{"formula": "gas-phase dissociative ionization e⁻ + Zr(SiMe3)(OMe)3 → Zr(OMe)3 + SiMe3⁺ + 2 e⁻", "xc": "r²SCAN-D4//ωB97X-D3(BJ)", "remark": "not checked against measurements", "0 K thermochemical limit for the reaction [eV]": 8.61}
{"formula": "gas-phase dissociative ionization e⁻ + Ir(iPr-amd)(C2H4) → Ir(C2H4) + iPr-amd⁺ (rearranged) + 2 e⁻", "case": "iPr-amd: N,N'-diisopropylacetamidinato", "xc": "B2GP-PLYP-D3(BJ)//ωB97X-D3(BJ)", "remark": "not checked against measurements", "0 K thermochemical limit for the reaction [eV]": 9.36}
{"formula": "gas-phase dissociative electron attachment e⁻ + Co(iPr-amd)2 → Co(iPr-amd)⁻ + iPr-amd", "case": "iPr-amd: N,N'-diisopropylacetamidinato", "xc": "ωB97M-V//ωB97X-D3(BJ)", "remark": "not checked against measurements; a ground state's spin is unsure", "0 K thermochemical limit for the reaction [eV]": 3.85}
{"formula": "the gas-phase dissociative ionization e⁻ + NiH(iPr-amd) → Ni(iPr-amd) + H⁺ + 2 e⁻", "case": "iPr-amd: N,N'-diisopropylacetamidinato", "xc": "PBE0-D3(BJ)//ωB97X-D3(BJ)", "remark": "not checked against measurements", "0 K thermochemical limit for the reaction [eV]": 16.22}
{"formula": "the gas-phase dissociative ionization e⁻ + CF3CHFCF3 → i-C3F7 + H⁺ + 2 e⁻", "case": "parent molecule: 1,1,1,2,3,3,3-heptafluoropropane", "xc": "CCSD(T)//ωB97X-D3(BJ)", "0 K thermochemical limit for the reaction [eV]": 17.99}
{"formula": "the gas-phase ion-pair formation e⁻ + AlMe2(OSiMe3) → AlMe2⁺ + OSiMe3⁻ + e⁻", "xc": "CCSD(T)//ωB97X-D3(BJ)", "remark": "not checked against measurements", "0 K thermochemical limit for the reaction [eV]": 9.12}
{"formula": "gas-phase ion-pair formation e⁻ + Hf(NH2)2(NMe2) → Hf(NH2)2⁻ + NMe2⁺ (rearranged) + e⁻", "xc": "PBE0-D3(BJ)//ωB97X-D3(BJ)", "remark": "not checked against measurements", "0 K thermochemical limit for the reaction [eV]": 9.53}
{"formula": "dissociative electron attachment to gas-phase HfCl3(NH3) giving HfCl2(NH3)⁻ (a weakly bound complex of fragments) + Cl", "xc": "CCSD(T)//ωB97X-D3(BJ)", "remark": "not checked against measurements", "0 K thermochemical limit for the reaction [eV]": 4.58}
{"formula": "gas-phase dissociative ionization e⁻ + Hf(OMe)4(thf) → Hf(OMe)3(thf) + OCH3⁺ (rearranged) + 2 e⁻", "case": "thf: tetrahydrofuran", "xc": "B2GP-PLYP-D3(BJ)//ωB97X-D3(BJ)", "remark": "not checked against measurements", "0 K thermochemical limit for the reaction [eV]": 12.35}
{"formula": "the gas-phase ion-pair formation e⁻ + Ta(NtBu)Cl → TaCl⁻ + NtBu⁺ (rearranged) + e⁻", "xc": "CCSD(T)//ωB97X-D3(BJ)", "remark": "not checked against measurements; includes a large, rough spin-orbit shift", "0 K thermochemical limit for the reaction [eV]": 11.05}
{"formula": "the gas-phase dissociative electron attachment e⁻ + SbCl2(OiPr) → SbCl2⁻ + OiPr", "xc": "PBE0-D3(BJ)//ωB97X-D3(BJ)", "remark": "not checked against measurements; a ground state's spin is unsure", "0 K thermochemical limit for the reaction [eV]": 1.25}
{"formula": "the gas-phase dissociative ionization e⁻ + YCl2(NMe2) → YCl2⁺ + NMe2 + 2 e⁻", "xc": "CCSD(T)//ωB97X-D3(BJ)", "remark": "not checked against measurements", "0 K thermochemical limit for the reaction [eV]": 10.52}